Computed values

Crystal	Symmetry	Method	Average DOS within approximately ±0.4 eV of the Fermi level [states/eV per atom]
Ga3Al3N4Sb2	P3m1	r²SCAN	0.187